First-principles data

Q: What does ensemble Monte Carlo (on r2SCAN's valleys corrected by HSE06) give for LiBO2 (I-42d) (bands: hse06, direction: fastest, kelvin: 600, field: 100, length: 50)?
A: The electron vd,max (600 K) is 2.06 10⁷ cm/s, the electric field to reach 90% of the maximum electron drift velocity at 600 K is 1000 kV/cm, the field Ep at the maximum of the 600 K electron velocity-field curve is 1400 kV/cm, the (v_peak − vd(2E_peak))/v_peak for electrons at 600 K is 24 %, the v_drift (electrons, F = 100 kV/cm, T = 600 K) is 0.38 10⁷ cm/s and the electron ⟨E⟩ at 100 kV/cm, 600 K is 0.082 eV.